Simulation summary

Zr-Co-Cu compound Zr$_{4}$CoCu$_{3}$ [No. 25], neutral vacancy on the zirconium sublattice (V$_\text{Zr}$) (next to 7 Cu), calculated in a cell of 32 atoms
functional: DFT-r2SCAN
average outward displacement of the defect's nearest neighbors: -0.085 angstrom
displacement d$_{max}$ of the most displaced host atom: 0.138 angstrom

Mn-Fe-Pd-Ni compound Mn$_{2}$Fe$_{4}$PdNi$_{5}$ [No. 10], neutral vacancy on the nickel sublattice (V$_\text{Ni}$) (next to 6 Fe, 2 Mn, 3 Ni and 1 Pd), calculated in a cell of 24 atoms
functional: DFT-PBEsol
average outward displacement of the defect's nearest neighbors: -0.014 angstrom
displacement d$_{max}$ of the most displaced host atom: 0.030 angstrom